Task: estimate the PBE+D3(BJ) result for a sheet of BN.
Answer: E$_{form}$ -1.25 eV/atom

Task: estimate the DFT (PBE) result for Pt$_6$Li$_6$Zn$_2$SnGe (space group No. 42) (remark: doubtful: it includes the strain energy of another functional's geometry).
Answer: E$_{form}$ -0.43 eV/atom